Calculated properties

When one impact of a neutral 25 eV Xe atom on bare TiN(100) (incident along the normal, aimed at a point 0.1 Å from the highest Ti atom, on a line that passes 0.10 Å from Ti 0.2 Å below the top and 0.10 Å from N 2.2 Å below the top, slab at 0 K) is calculated with r²SCAN molecular dynamics (remark: one trajectory, not a mean), the largest depth attained by Xe along the inward normal from the uppermost host atom (negative above it) is -0.99 Å, the projectile–N d<sub>min</sub> over the whole run is 2.55 Å, the projectile–Ti d<sub>min</sub> over the whole run is 1.93 Å, the energy of the most energetic Ti recoil in the target is 7.82 eV and the energy of the most energetic N recoil in the target is 2.13 eV.